Simulation summary

Within r2SCAN-L, tetragonal TaMnNi<sub>2</sub> (I4/mmm) is found to have a cell volume per atom of 12.7 Å3/atom.